Calculated properties

Formula & Symmetry & System & Method & Change in the cell's net magnetic moment due to a single gallium interstitial [Bohr magnetons] \\
\hline
Zr4N5 & C2/m & interstitial Ga atom (Ga_i) & r²SCAN & 0.00 \\
Zr3NbC4 & R-3m & interstitial Ga atom (Ga_i) & r²SCAN & 0.00 \\